DFT results

ZrSi2 (space group Cmcm), Ni on Si's site, the lowest of the inequivalent sites, rich limits set by the pure elements or spontaneous vacancies, ignoring other compounds; PBEsol on r2SCAN geometries (remark: not checked against measurements); solution energy (Zr-rich, Ni from bulk Ni): -1.07 eV; solution energy (Si-rich, Ni from bulk Ni): 0.07 eV
an extra La atom in amorphous SiO2 of ordinary density, built by bond switching, charge +3, Fermi level at mid-gap, mean over cells' lowest sites; PBEsol on r2SCAN geometries (remark: not checked against measurements; the glass is a bond-switching model); solution energy (against bulk La): 0.48 eV; solution energy (against a free La atom): -4.26 eV
niobium disilicide (space group P6_222), palladium in an interstitial position (Pd_i); r²SCAN (remark: not checked against measurements); solution energy (against bulk Pd): 2.62 eV
rhodium silicide (space group Pnma), lithium in an interstitial position (Li_i); PBEsol on r2SCAN geometries (remark: not checked against measurements); solution energy (against bulk Li): 1.02 eV
hafnium (space group P6_3/mmc), substitutional tantalum atom (TaHf); PBEsol on r2SCAN geometries (remark: not checked against measurements); solution energy (against bulk Ta): 0.61 eV
tungsten mononitride (space group Pm-3m), palladium replacing nitrogen (PdN), rich limits set by the pure elements or spontaneous vacancies, ignoring other compounds; r²SCAN (remark: not checked against measurements); solution energy (W-rich, Pd from bulk Pd): 3.13 eV; solution energy (N-rich, Pd from bulk Pd): 4.09 eV
iridium monosilicide (space group Pnma), one I atom captured by the Si monovacancy, I next to 6 Ir and 4 Si, including the vacancy's formation, I taken from HI with release of H2, removed Si referred to the pure element; r2SCAN+rVV10 on rescaled r2SCAN geometries (remark: not checked against measurements); solution energy (without zero-point energy): 4.00 eV; solution energy (with zero-point energy from r2SCAN): 4.02 eV
TiSi (space group Pnma), interstitial Mo; RPBE on r2SCAN geometries (remark: not checked against measurements; it pushes an atom of Si off its site); solution energy (against bulk Mo): 5.03 eV
tantalum mononitride (space group P-6m2), hafnium replacing tantalum (HfTa); optB86b-vdW on r2SCAN geometries (remark: not checked against measurements); solution energy (against bulk Hf and bulk Ta): -0.36 eV
titanium monocarbide (space group Fm-3m), rhenium replacing titanium (ReTi); PBEsol on r2SCAN geometries (remark: not checked against measurements); solution energy (against bulk Re and bulk Ti): 1.73 eV
hafnium diboride (space group P6/mmm), nickel replacing boron (NiB), rich limits set by the pure elements or spontaneous vacancies, ignoring other compounds; r²SCAN (remark: not checked against measurements; may not be converged with the cell's size); solution energy (Hf-rich, Ni from bulk Ni): 0.20 eV; solution energy (B-rich, Ni from bulk Ni): 1.80 eV
amorphous GeO2, one H2O molecule, at one cell's lowest site, centred 2.51 Å from the nearest atom of the undisturbed glass, closest contact H to O 1.62 Å; PBE0-D3(BJ) on r2SCAN+rVV10 geometries (remark: not checked against measurements; a learned potential made the glass); solution energy (from the free gas, negative if bound): -0.87 eV
cobalt disilicide (space group Fm-3m), scandium replacing silicon (ScSi); optB86b-vdW on r2SCAN geometries (remark: not checked against measurements); solution energy (against bulk Sc and bulk Si): 0.35 eV
ruthenium oxide (space group P4_2/mnm), boron in an interstitial position (B_i), most stable site, B next to 4 O, B taken from B2H6 with release of H2; r²SCAN (remark: not checked against measurements; run without spin, though r2SCAN would give the crystal moments); solution energy (without zero-point energy): -1.95 eV; solution energy (with zero-point energy): -2.24 eV
RuSi (space group Pm-3m), interstitial Ti; optB86b-vdW on r2SCAN geometries (remark: not checked against measurements; it pushes an atom of Si off its site); solution energy (against bulk Ti): 5.13 eV
ScAl (space group Pm-3m), Ca on Al's site; optB86b-vdW on r2SCAN geometries (remark: not checked against measurements); solution energy (against bulk Ca and bulk Al): 2.03 eV